1. ZrTaSi₂ in Cmmm: DFT-LDA mean Fermi speed 5.013 10⁵ m/s
2. awaruite (Ni₃Fe), +3% biaxial strain parallel to (001), zero out-of-plane strain: LAK (remark: doubtful) mean Fermi speed 3.862 10⁵ m/s
3. Mn2SSe in P-6m2, +1% uniaxial strain along [1-100]: GGA-PBEsol mean Fermi speed 3.061 10⁵ m/s, maximum local spin moment 3.670 Bohr magnetons, strain energy per atom 0.193 meV atom⁻¹, uniaxial stress σ (positive in tension) 0.735 GPa
4. B2 platinum manganese in Pm3̄m: DFT-LDA (remark: not the ground state) mean Fermi speed 4.829 10⁵ m/s, DOS spin polarization near EF -35.02 %, C11 116.9 GPa, C12 242.2 GPa, C44 116.4 GPa, maximum local spin moment 3.657 Bohr magnetons [experiment: MnPt (P4/mmm): ordered moment 4.3 μB (for Mn, neutron diffraction)]
5. NiGe₂ (nickel digermanide) in P3̄m1: GGA-PBE (remark: doubtful) mean Fermi speed 8.258 10⁵ m/s
6. NiCu in P6₃/mmc: GGA-PBEsol mean Fermi speed 3.393 10⁵ m/s
7. CaSn in Cmcm: GGA-PBE (remark: doubtful) mean Fermi speed 3.911 10⁵ m/s
8. NiFe in P6̄m2, under uniaxial strain of -2.4% in the [11̄00] direction: GGA-PBEsol mean Fermi speed 3.337 10⁵ m/s, DOS spin polarization near EF -42.92 %, maximum local spin moment 2.380 Bohr magnetons, strain energy per atom 4.256 meV atom⁻¹, uniaxial stress σ (positive in tension) -5.033 GPa [experiment: unstrained Fe0.5Ni0.5 (alloy, Fm-3m): ordered moment 2.54 μB (single crystal, for Fe, 300 K, disordered, neutron scattering)]